unsupported 6-cation-layer ZrO2 (-111) slab cleaved from the monoclinic P21/c phase, 2 H2O per face per 44 Å² cell, with 2 Al substituting Zr and 1 O vacancy in the same cell, dopants in cation layer 2
functional: LDA on r2SCAN+rVV10 geometries
remark: not checked against measurements
dissolution energy of α-Al₂O₃ in the host, with monoclinic ZrO2 expelled: 1.035 eV per Al